First-principles data

- K5Ti6Te12 (P1): r2SCAN+rVV10 volume 36.6 A^3/atom
- monoclinic Fe2Ni3Mg6O12 (C2/m, no. 12): r2SCAN+U volume 9.6 A^3/atom
- cubic IrCo7 (Fm-3m, no. 225): r2SCAN volume 11.5 A^3/atom
- Nb3Pd4C3 (P21/m): r2SCAN volume 13.2 A^3/atom